DFT results

Within r2SCAN+rVV10, the (130) surface of Ba2BiAlS5 (space group Cmc21) (ending in S over 2 S and S) is found to have an outer atoms move out from slab middle (S) of -0.37 Å.
The (10-12) surface of CaScIrO6 (space group P-31c) (ending in O over O, O and O) was studied in r2SCAN, where its outer atoms move out from slab middle (O) equals -0.03 Å.
The (10-1) face of NbP2 (niobium phosphide) (space group C2/m, no. 12) (terminated by P over P and Nb) was studied in r2SCAN, where its outer atoms move out from slab middle (P) equals -0.09 Å.
The (111) surface of TlHgAsS3 (space group Cmce) (ending in S over TlS) was studied in r2SCAN+rVV10, where its outer atoms move out from slab middle (S) equals 0.03 Å.
Within r2SCAN, the (110) surface of elpasolite Rb2NaYF6 (space group Fm-3m) (ending in half a plane of F over Rb2NaYF2) is found to have an outer atoms move out from slab middle (F) of -0.22 Å.
Within r2SCAN, the (101) face of UPd2Ge2 (uranium palladium germanide) (space group I4/mmm, no. 139) (terminated by a half layer of U over Pd) is found to have an outer atoms move out from slab middle (U) of -0.41 Å.
Within r2SCAN, a ZnSe2O5(11-1) slab (space group C2/c, no. 15) (terminated by O over Se) is found to have an outer atoms move out from slab middle (O) of -0.14 Å.
a KSb2Se4(011) slab (space group P-1, no. 2) (terminated by Se over Se and K) was studied in r2SCAN+rVV10, where its outer atoms move out from slab middle (Se) equals -0.12 Å.
Within r2SCAN, the (100) face of BiCuMgS3 (bismuth copper magnesium sulfide) (space group P21/m, no. 11) (terminated by S over Mg) is found to have an outer atoms move out from slab middle (S) of 0.11 Å.
The (11-22) face of LaCo4B (lanthanum cobalt boride) (space group P6/mmm, no. 191) (terminated by Co over 2 Co) was studied in r2SCAN, where its outer atoms move out from slab middle (Co) equals -0.20 Å.
Within r2SCAN, the (001) face of La2CuS4 (lanthanum copper sulfide) (space group P21/c, no. 14) (terminated by S over La) is found to have an outer atoms move out from slab middle (S) of 0.05 Å.
Within r2SCAN, the (20-1) face of Rb2PaF7 (rubidium protactinium fluoride) (space group C2/c, no. 15) (terminated by a half layer of F over a half layer of F and F) is found to have an outer atoms move out from slab middle (F) of -0.26 Å.
Within r2SCAN, an AgBS2(110) slab (space group I-42d, no. 122) (terminated by S over AgB) is found to have an outer atoms move out from slab middle (S) of 0.28 Å.
Within r2SCAN, the (10-1) surface of LiTa3O8 (space group P21/c) (ending in O over 2 O and O) is found to have an outer atoms move out from slab middle (O) of 0.15 Å.
Within r2SCAN+rVV10, the (010) surface of CdZnTe2 (space group Cm) (ending in CdZnTe2 over CdZnTe2) is found to have an outer atoms move out from slab middle (Cd) of -0.52 Å and an outer atoms move out from slab middle (Zn) of -0.60 Å.
The (101) face of TmFe2Si2 (thulium iron silicide) (space group I4/mmm, no. 139) (terminated by a half layer of Tm over Fe) was studied in r2SCAN, where its outer atoms move out from slab middle (Tm) equals -0.29 Å.